crystal, system, method, remark, "coverage-averaged reaction energy, 0 → this coverage [eV]"
surface obtained by adsorbing 6.2 HCl per nm² on the bare (111) face of bixbyite-structured Y2O3, "reaction HCl(g) → HCl(surface, split or whole), 1.94 nm² slab cell", RPA@PBEsol//r²SCAN+rVV10, "not checked against measurements; a rebuilt layer, which a real surface needn't reach", -1.99
"Cl-substituted m-ZrO2(-111), initially bare, with 3.0 O per nm² removed and 2 Cl added for each", "reaction O(surface) + Cl2(g) → 2 Cl(surface) + 1/2 O2(g), 1.33 nm² slab cell", rev-vdW-DF2//r²SCAN+rVV10, not checked against measurements, -0.89
"copper (111) surface, bare before adsorption, with 18.2 × 10¹⁴ N atoms/cm² adsorbed", "reaction N(g) → N(surface), 0.66 nm² slab cell", rev-vdW-DF2//r²SCAN+rVV10, "r2SCAN+rVV10 missed its lab check; a rebuilt layer, which a real surface needn't reach", -3.99
"aluminum (111) surface, bare before adsorption, with 7.3 × 10¹⁴ O atoms/cm² adsorbed", "reaction O(g) → O(surface), 0.83 nm² slab cell", r²SCAN+rVV10, this method missed its lab check, -7.72
"hydroxylated wurtzite ZnO(0001), with 5.6 bridging OH per nm², after adsorbing 0.9 HF per nm²", "reaction HF(g) → HF(surface, split or whole), 1.08 nm² cell", rev-vdW-DF2//r²SCAN+rVV10, "not checked against measurements; a rebuilt layer, which a real surface needn't reach; the polar slab has an unscreened field", -1.63
"initially bare Ge(100), with buckled dimers (p(2×2)), after adsorbing 1.6 Cl per nm²", "reaction HCl(g) → Cl(surface) + 1/2 H2(g), 1.28 nm² cell", RPBE//r²SCAN+rVV10, r2SCAN+rVV10 missed its lab check on metals, -0.92
"ruthenium (10-10) surface, bare before adsorption, with 17.4 × 10¹⁴ O atoms/cm² adsorbed", "reaction O(g) → O(surface), 0.92 nm² slab cell", rev-vdW-DF2//r²SCAN+rVV10, "r2SCAN+rVV10 missed its lab check; a rebuilt layer, which a real surface needn't reach; r2SCAN+rVV10's magnetism here may be an artefact", -5.17
"bare TiN(100) following bromine adsorption, 8.4 × 10¹⁴ cm⁻² Br added", "reaction Br(g) → Br(surface), 0.71 nm² slab cell", r²SCAN+rVV10, not checked against measurements, -3.06